First-principles data

TM gives BaPtIn3 (I4mm, #107) a volume of 26 Å³/atom.

rev-vdW-DF2 predicts that ZrFe4Pd (F-43m) has a near-Fermi-level density of states (DOS, window half-width ≈ 0.2 eV) of 1.015 states/eV per atom, a spin polarisation near the Fermi level of -24.13 % and a maximum site-projected spin moment of 1.968 μ_B.

PET-MAD-S 1.6 (machine-learned potential) predicts that AlSb3S2Se4 (Cm, #8) has a wavenumber of the lowest-lying optical phonon at the Brillouin zone centre (negative if imaginary) of -31.40 cm-1.

DFT-r2SCAN predicts that MgZnCd2Te4 (Cm) (-1.5% biaxial strain in the (010) plane) has a volume of 33 Å³/atom.